- β-phase Si$_{3}$N$_{4}$ (0001) surface functionalized with chlorine at 6.0 atoms/nm² and NH at 6.0 groups/nm², etch step (*N)2(*NH)SiCl + H2O(g) → (*N)(*NH)SiCl(OH) + *NH (H2O breaking the Si-N back bond (to *N)), A$_{cell}$ = 1.50 nm²: r2SCAN+rVV10 ZPE(TS) − ZPE(adsorbed reactant) -0.03 eV, ZPE correction to the transition-state energy relative to the separated reactants 0.00 eV, ZPE correction to the reactant adsorption energy 0.03 eV, ZPE(product) − ZPE(separated reactants) 0.10 eV
- supported Ni_6 cluster on a single layer of MoTe$_{2}$, most stable configuration found, no reaction with the surface: HSE06+D3(BJ)//r2SCAN+rVV10 (remark: the same calculation in r2SCAN+rVV10 missed its lab check; an atom lies within the surface; rests on an intact structure that is metastable against reacting with the surface) cluster binding energy per atom with respect to atoms in vacuum (> 0 if bound) 2.56 eV, reaction energy for dissociation into adsorbed fragments of 4 and 2 atoms -1.63 eV
- amorphous InZnO_x (In/Zn = 1/1), O atom (bonded to 4 Zn; 3.19 Å from the defect) at an O vacancy holding one H (charge +1; as H on metal; the missing O was bonded to 1 In and 2 Zn; nearest metals Zn at 1.7 Å, Zn at 1.9 Å, In at 2.2 Å, Zn at 3.3 Å and Zn at 3.5 Å): r²SCAN (remark: not checked against measurements; a learned potential made the glass; without the cell's charged background, about 0.2 eV higher per unit of positive charge; with the core hole its sign may differ) ΔE$_{B}$(O 1s, initial state) with respect to the pristine-film O average 0.21 eV, ΔE$_{B}$(O 1s, initial state) with respect to the same site in the defect-free cell 0.15 eV
- bare (101) surface of anatase TiO$_{2}$, surface Ti atom (bonded to 5 O, and to Cl of the adsorbate; 0.8 Å below the adsorbate-free surface's top heavy atom; one of 3 alike) beside intact adsorbed HfCl4, θ = 0.86 nm⁻²: HSE06 ΔSCF on r2SCAN+rVV10 geometries (remark: its lab check passed, but had no case like this; less sure, as electrons probably drifted into a level that the hole pulls down; less sure for a transition metal in a compound) Ti 2p3/2 binding energy shift relative to the substrate peak -0.03 eV
- α-cristobalite SiO$_{2}$(101) surface with 4.9 single silanol groups/nm², reaction O-WF5* + glycol → O-WF4(OCH2CH2OH)* + HF (co-reactant's ligand exchange; following O-H* + WF6 → O-WF5* + HF; the grafted W is bonded to one O of the surface), A$_{cell}$ = 1.63 nm²: rev-vdW-DF2//r2SCAN+rVV10 (remark: not checked against measurements) ΔE$_{ads}$ of the pre-reaction complex (negative when bound) -1.03 eV, overall reaction energy ΔE (isolated reactants → isolated products) -0.49 eV, reaction energy from separated reactants to separated products at the most favorable site found -0.58 eV, ΔE$_{rxn}$ from separated reactants to products still adsorbed on the surface -1.03 eV, E$_{des}$ of the gas-phase product 0.54 eV
- dissociation of adsorbed N$_{2}$O into adsorbed NO and N on Ir(111) with 1.9 preadsorbed Cp ligands per nm², slab cell with a surface area of 1.61 nm²: rev-vdW-DF2 (remark: this method missed its lab check on clean surfaces' barriers; the layer has a lower arrangement that the search missed; the barrier may be too high, as the path starts above the reactants' lowest state; counts from the reactant's rearranged layer; the top may be too high, as its layer is in a higher form than the reactant's) reverse activation barrier from the separately adsorbed products 1.75 eV, transition-state energy referenced to the vapor-phase reactant -0.16 eV
- an O vacancy near the interface of amorphous SiO2 on monolayer MoS2, 1.8 Å into the amorphous SiO2 from interface 1, at a site bonded to 2 Si: HSE06+D3(BJ) (remark: one site in one model; one charge is only metastable; includes a wider rearrangement of the stack; not converged with the cell's size; this method missed its lab check; includes rebonding) mass-weighted atomic displacement on charge capture or emission, ΔQ (+1/0) 18.1 amu^½ Å
- a shorted capacitor of wurtzite Al0.67Sc0.33N (0001) between Pt(111) electrodes, 8 cation planes thick, ordered alloy with zigzag chains of the rarer cation, fcc Pt strained to fit the film, abrupt single-domain model, polarized from bottom to top, with one added N atom in the layer of cation plane 4 from the bottom, one per 55 Å², neutral cell, planes counted from the interface that the polarization points away from: r2SCAN+rVV10 (remark: not checked against measurements) polar cation–anion offset (out of plane, cation plane no. 7) 0.49 Å, polar cation–anion offset (out of plane, cation plane no. 8) 0.54 Å
- otherwise H-covered Ge(001)-2×1, reaction SiH3Cl(g) → SiH3* + Cl* (dissociative adsorption; SiH3 goes to the Ge atom and Cl to the Sn atom) at neighbouring atoms of two dimers in one row (bare Ge and bare Sn), 2.56 nm² cell: r2SCAN+rVV10 Si–Ge distance for the bond formed in the reaction, in the product 2.38 Å, Cl–Sn distance for the bond formed in the reaction, in the product 2.38 Å
- the gas-phase abstraction Al(CH3CH(CH3)O)(CH3)2 + Br → Al(CH3CH(CH3)O)(CH2)(CH3) + HBr: transition-state theory with Eckart tunneling on r2SCAN-D4//ωB97X-D3(BJ) (remark: the pair may be trapped as a complex) log10 k at 100 °C (high-pressure limit, k in cm³ molecule⁻¹ s⁻¹) -14.2, log10 k at 200 °C (high-pressure limit, k in cm³ molecule⁻¹ s⁻¹) -13.7, log10 k at 300 °C (high-pressure limit, k in cm³ molecule⁻¹ s⁻¹) -13.3, log10 k at 400 °C (high-pressure limit, k in cm³ molecule⁻¹ s⁻¹) -13.0
- zircon-type HfSiO$_{4}$, vanadium replacing Hf, charge 0, spin 1/2, about D2d symmetry, nucleus: O with 1 Si at 1.63 Å and 2 Hf at 2.12 to 2.26 Å, 4.33 Å from the atom with the most spin, mean of 8 alike: HSE06 ¹⁷O A-tensor eigenvalue of smallest magnitude -0.01 MHz, ¹⁷O A-tensor eigenvalue of intermediate magnitude -0.03 MHz, ¹⁷O A-tensor eigenvalue of largest magnitude -0.59 MHz, core spin-polarisation contribution to A$_{iso}$(¹⁷O) 0.04 MHz
- V_N near the SiO$_{2}$/GaN(1-100) interface, 1.8 Å deep in GaN, measured from interface 2, 4-fold coordinated by Ga: HSE06 (remark: one site in one model; the defect moves or rebonds away from this site; a charge may be bound only by the small cell; this method missed its lab check; includes rebonding) mass-weighted atomic displacement on charge capture or emission, ΔQ (+3/+1) 8.3 amu^½ Å
- C (Fd-3m), pair made of a substitutional Sn atom and a substitutional N atom, most favourable atomic arrangement for each defect charge: HSE06 defect relaxation volume in charge state -1 at E$_{F}$ = E$_{VBM}$ 18.2 Å^3, relaxation volume in charge state -1 with the Fermi level at the conduction band minimum 17.4 Å^3, lowest (most negative or least positive) strain derivative of the formation energy among defect orientations, (001) biaxial tension, charge state -1, Fermi level at the valence band maximum -1093 meV/%, upper bound over defect orientations of the formation energy change per unit tensile biaxial strain in the (001) plane, charge -1, Fermi level at VBM -635 meV/%, dE_f/dε for uniaxial stress ∥ [110] (ε > 0 in tension, q = -1, E$_{F}$ = E$_{VBM}$, min. over orientations) -646 meV/%, maximum strain derivative of the defect formation energy over orientations, uniaxial tension along [110], charge state -1, Fermi level at the VBM -233 meV/%
- amorphous phase of In-Ga-Zn-O with 2:1:1 cation stoichiometry, O atom (bonded to 3 In and 1 Ga; to 2 In, 1 Ga and 1 Zn without the defect; 3.39 Å from the defect) at an O vacancy holding one H (charge -1; as H on metal; the missing O was bonded to 1 In, 1 Ga and 1 Zn; nearest metals Zn at 1.5 Å, Ga at 1.8 Å, In at 2.0 Å, Ga at 2.7 Å and Zn at 3.5 Å): r²SCAN (remark: such values missed their lab check; a learned potential made the glass; the structure isn't a minimum in HSE06; it may ionize in a larger cell; metals trap two of the electrons, and in HSE06 such forms are almost never as stable as charge +1) ¹⁷O quadrupole coupling C_Q (eQV_zz/h) 4.67 MHz, asymmetry parameter of the nuclear quadrupole interaction 0.52
- SiH$_{2}$SiH$_{2}$* → 2 SiH$_{2}$* on O-precovered, Si-terminated Mo$_{3}$Si(110) (5.9 O nm⁻²), slab cell with a surface area of 1.35 nm²: harmonic transition-state theory on RPBE//rev-vdW-DF2 (remark: an adsorbate has partly split; the saddle has no imaginary mode on a rigid slab; the layer rearranges into a higher form than its reference, and a lower one may exist) lg(k$_{fwd}$/s⁻¹) at 200 °C 8.6, lg(k$_{fwd}$/s⁻¹) at 300 °C 9.3, lg(k$_{fwd}$/s⁻¹) at 400 °C 9.8
- Ga$_{2}$O$_{3}$ in the amorphous state, Ga atom (bonded to 4 O; 3.07 Å from the defect) at an O vacancy (charge +2; the missing O was bonded to 3 Ga; nearest metals Ga at 2.3 Å, Ga at 2.3 Å, Ga at 2.5 Å, Ga at 3.1 Å and Ga at 3.1 Å): LAK on r2SCAN geometries (remark: such values missed their lab check; a learned potential made the glass) ⁷¹Ga quadrupolar coupling constant C_Q -27.2 MHz